First-principles data

According to DFT (r2SCAN), InAu₅Sr in I4̄m2, tetragonal has an elastic modulus c11 of 129 GPa, an elastic modulus c12 of 85.2 GPa, an elastic modulus c13 of 71.7 GPa, an elastic modulus c33 of 171 GPa, an elastic modulus c44 of 12.3 GPa and an elastic modulus c66 of 22.6 GPa.